{"compound": "non-crystalline In–Ga–Zn oxide with [In]:[Ga]:[Zn] = 4:1:1", "system": "In atom (bonded to 6 O; 3.82 Å from the defect) at an O vacancy holding two H (charge 0; as two H on metals; the missing O was bonded to 2 In, 1 Ga and 1 Zn; nearest metals Ga at 2.0 Å, In at 2.4 Å, Zn at 2.4 Å, In at 2.5 Å and In at 3.2 Å)", "method": "HSE06 on r2SCAN geometries", "remark": "such values missed their lab check, which had only other elements; a learned potential made the glass", "¹¹⁵In nuclear quadrupole coupling constant (C_Q) [MHz]": 155}
{"compound": "amorphous InGaZnO4 (cooled at 270 K/ps)", "system": "In atom (bonded to 6 O at 2.09 to 2.35 Å), defect-free, quenched sample 1", "method": "HSE06 on r2SCAN geometries", "remark": "such values missed their lab check, which had only other elements; a learned potential made the glass", "¹¹⁵In nuclear quadrupole coupling constant (C_Q) [MHz]": 133}
{"compound": "non-crystalline In-Ga oxide of metal composition In:Ga = 1:1", "system": "In atom (bonded to 6 O; to 5 O without the defect; 3.09 Å from the defect) at an O vacancy (charge +2; the missing O was bonded to 1 In and 2 Ga; nearest metals Ga at 2.3 Å, Ga at 2.3 Å, Ga at 2.6 Å, Ga at 2.8 Å and In at 3.1 Å)", "method": "HSE06 on r2SCAN geometries", "remark": "such values missed their lab check, which had only other elements; a learned potential made the glass", "¹¹⁵In nuclear quadrupole coupling constant (C_Q) [MHz]": -425}
{"compound": "non-crystalline In-Ga oxide of metal composition In:Ga = 3:1", "system": "In atom (bonded to 6 O; 3.82 Å from the defect) at an O vacancy holding one H (charge +1; as H on metal; the missing O was bonded to 2 In and 2 Ga; nearest metals Ga at 2.0 Å, In at 2.1 Å, Ga at 2.3 Å, In at 2.7 Å and Ga at 3.3 Å)", "method": "HSE06 on r2SCAN geometries", "remark": "such values missed their lab check, which had only other elements; a learned potential made the glass", "¹¹⁵In nuclear quadrupole coupling constant (C_Q) [MHz]": 325}
{"compound": "non-crystalline In–Ga–Zn oxide with [In]:[Ga]:[Zn] = 5:1:3", "system": "In atom (bonded to 5 O at 2.10 to 2.15 Å), pristine structure from quench run 1", "method": "r2SCAN with semicore states", "remark": "such values missed their lab check, which had only other elements; a learned potential made the glass", "¹¹⁵In nuclear quadrupole coupling constant (C_Q) [MHz]": -162}
{"compound": "non-crystalline In-Zn oxide of metal composition In:Zn = 2:1", "system": "In atom (bonded to 6 O at 2.16 to 2.37 Å), pristine structure from quench run 1", "method": "LAK on r2SCAN geometries", "remark": "such values missed their lab check, which had only other elements; a learned potential made the glass", "¹¹⁵In nuclear quadrupole coupling constant (C_Q) [MHz]": 192}
{"compound": "non-crystalline In–Ga–Zn oxide with [In]:[Ga]:[Zn] = 3:1:1", "system": "In atom (bonded to 5 O; 3.14 Å from the defect) at interstitial H (charge +1; as a hydroxyl; nearest metals Ga at 2.5 Å, Zn at 2.6 Å, In at 2.7 Å, In at 2.9 Å and In at 3.1 Å)", "method": "LAK on r2SCAN geometries", "remark": "such values missed their lab check, which had only other elements; a learned potential made the glass", "¹¹⁵In nuclear quadrupole coupling constant (C_Q) [MHz]": 200}
{"compound": "non-crystalline In–Ga–Zn oxide with [In]:[Ga]:[Zn] = 3:1:2", "system": "In atom (bonded to 6 O; 3.05 Å from the defect) at interstitial H (charge -1; as H on metal; nearest metals Ga at 1.6 Å, Zn at 2.1 Å, In at 3.1 Å, Zn at 3.2 Å and In at 3.3 Å)", "method": "r2SCAN", "remark": "such values missed their lab check, which had only other elements; a learned potential made the glass; usually not the lowest form at this charge; includes a lasting rearrangement of the glass", "¹¹⁵In nuclear quadrupole coupling constant (C_Q) [MHz]": 269, "quadrupolar asymmetry": 0.74}